DFT results

At the RPBE level, the (100) surface of PdAs2 (Pa-3) shows a H adsorption energy (RPBE) of 0.02 eV.

According to r2SCAN+DMFT at 600 K with a fixed double counting, Al1 As1 Co4 Mn2 (I4_1/amd, No. 141) (double counting: fixed, kelvin: 600) has a magnetic-ion character at the poorer band edge in DMFT, set to 0 if gapless or if a wide band determines the gap of 0.00 %.

At the r2SCAN level, a (011) slab of Ga6 Gd1 O36 Y17 (P1, No. 1) shows a γ_surf of 1.13 J/m^2.

According to r2SCAN, Bi2 C3 In2 Ti2 Zr4 (P-3m1, No. 164) has a net magnetization of 0.00 Bohr magnetons per atom.

According to r2SCAN, Ni1 Si1 (P6/mmm, No. 191) has a net magnetization of 0.00 Bohr magnetons per atom.

At the r2SCAN+rVV10 level, a (0001) slab of Cl6 Li2 Te1 (P-31m, No. 162) shows a VBM depth below vacuum of 7.44 eV.

According to r2SCAN, Ge3 O8 Si1 Sr12 (P4_2/nmc, No. 137) has a K0 of 55 GPa.

At the r2SCAN+rVV10 level, B14 Ba3 (P4/mmm, No. 123) shows a G of 75 GPa and an E-modulus of 175 GPa.

According to r2SCAN+rVV10, Cu3 Na1 Se8 Sn2 Zn2 (P-4, No. 81) has a net magnetization of 0.00 Bohr magnetons per atom.

At the r2SCAN level, the (11-20) surface of Y2Zn16Al (R3m) shows a γ_surf of 1.22 J/m^2.

According to r2SCAN, a (10-1) slab of Pt3 Ta1 (P2_1/m, No. 11) has a work function Φ of 4.94 eV.

At the r2SCAN level, the (0001) surface of Mg2ScSbO6 (R-3) (remark: may be polar) shows a γ_surf of 2.92 J/m^2.

According to r2SCAN, La2Zn2O5 (Pnma) has a calculated bandgap energy of 2.27 eV.

At the r2SCAN+rVV10 level, a neutral Ge vacancy in Ag2CdGeSe4 (Pc) shows a change in total cell magnetization due to one vacancy of 0.00 μ_B.

According to PBEsol, monazite-type BiAsO4 has a K0 of 92 GPa.

At the r2SCAN level, a neutral Vac(O) center in Ca2 O6 Pb1 Zr1 (R3, No. 146) shows a change in total cell magnetization due to one vacancy of 0.00 μ_B.

According to r2SCAN+rVV10, AlNbTe2Br5 (C2/m) has a mass density of 4.30 g/cc, an energy relative to competing phases of 62 meV atom⁻¹ and an E_coh of 3.45 eV atom⁻¹.

According to r2SCAN+U, Al1 Mo31 O48 (R3, No. 146) has a ΔEf of -1.97 eV atom⁻¹.

At the HSE06 level, Ag5 F13 Hf2 (P1, No. 1) shows a calculated direct band gap of 2.72 eV and a calculated band gap with SOC of 2.65 eV.

According to r2SCAN, Ni4 Rh1 (I4/m, No. 87) has a net magnetization of 0.79 Bohr magnetons per atom.

At the r2SCAN level, MAB phase Mn2AlB2 (element: Al) shows a surface energy γ of the lowest-energy face in its most stable termination of 1.52 J/m^2, a work function Φ for the most stable facet and termination of 3.91 eV and an aluminum share of the lowest-energy facet viewed down the surface normal of 88 %.

At the r2SCAN+rVV10 level, Ag2 Hg2 Sn1 Zr15 (P4_2/m, No. 84) shows a calculated bandgap energy of 0.00 eV.

According to r2SCAN, Ti2MnCu2Cd2 (I4/mmm) has a calculated bandgap energy of 0.00 eV.

According to HSE06, KGaZrSe4 (C2/m) has an atomic volume of 29.4 Å³ per atom.

According to r2SCAN, N8 Sc4 Ti3 W1 (R-3m, No. 166) has a ΔEf of -1.86 eV atom⁻¹.

According to r2SCAN, Si7C7H9 (C2/m) has an ε_elec from r2SCAN of 4.16.

At the r2SCAN level, Be1 Ca1 F4 (I4_1/amd, No. 141) shows a net magnetization of 0.00 Bohr magnetons per atom.

According to r2SCAN, Lu1 Pd1 Sn1 (F-43m, No. 216) has a calculated bandgap energy of 0.00 eV.

At the r2SCAN level, a (011) slab of Ag1 La12 O28 Ta3 (P2/m, No. 10) (remark: may be polar) shows a γ_surf of 0.94 J/m^2.

At the PBEsol level, Nb2CuZn2Al (C2/m) shows a mass density of 7.85 g/cc, an energy relative to competing phases of 7 meV atom⁻¹ and an electronic density of states at the Fermi level N(EF) of 0.41 per eV per atom.

According to r2SCAN, NaLiLa4Co2O12 (P21/c) (element: O) has a surface V_O formation energy of -0.11 eV.

According to PBEsol, Ba1 Ga1 O3 Sc1 Sn1 Sr1 (P4/nmm, No. 129) has an atomic volume of 18.4 Å³ per atom.